r²SCAN+rVV10 on rescaled r²SCAN geometries run on TiAl (P4/mmm), S interstitial, ground-state configuration, S adjacent to 4 Ti and 2 Al, for H₂S reacting to give dissolved S and free H₂ (remark: not checked against measurements; run without spin, though r2SCAN would give the crystal moments) finished: solution energy without ZPE correction = 0.47 eV, ΔE_sol (with r2SCAN ZPE correction) = 0.40 eV
ωB97X-D3(BJ) run on intermediate of the gas-phase ligand exchange Cu(Me-amd) + Zn(C2H5)2 → Cu(C2H5) + Zn(Me-amd)(C2H5), singlet, with both the old and the new bonds; Me-amd: N,N'-dimethylacetamidinate finished: Zn-N internuclear distance for the bond formed in going from reactants to products = 2.02 Å, Zn-N Mayer bond order (bond formed by the reaction) = 0.61
binary-encounter-Bethe (BEB) theory on Hartree-Fock orbitals with an ωB97M-V threshold run on gaseous CdI, name: cadmium monoiodide (remark: not checked against measurements) finished: maximum total electron-impact ionization cross section = 10.0 Å², E(σ_max) for electron-impact ionization = 56 eV
HSE06 on r²SCAN geometries run on 4H-SiC (P63mc) with Ga on 2.08% of the Si sites (1.0×10²¹ cm⁻³), periodic array of neutral dopants, site beside 4 C (hexagonal), at the undoped r2SCAN lattice, site symmetry 3m, no spin-orbit coupling (remark: this method missed its lab check; another form is close in energy, and other methods may prefer it) finished: calculated band-gap change ΔEg for jellium hole doping of the pure host to the same carrier concentration = -0.030 eV, m*_opt (undoped host + jellium, same hole concentration) = 0.986 mₑ, unscreened intraband plasma energy ħω_p of the undoped host cell charged with an equal number of holes in jellium = 1.19 eV